C replacing O in the TiN(001) / a-Al2O3 / TiN(001) stack with 5.2 O atoms per nm² in excess, 8.7 Å from the electrode's outer plane at interface 1, in the amorphous Al2O3, at a site bonded to 3 Al, 8.6×10¹³ per cm²
functional: hybrid DFT (HSE06)
remark: one site in one model; includes another atom's leaving its site
defect charge state q at the Fermi level of the electrode: 2 e
electron transfer to the electrode from the defect (QTAIM/Bader), number of electrons: 0.73
shortest bond length of the C atom, to O: 1.290 Å
carbon Bader charge: -0.25 e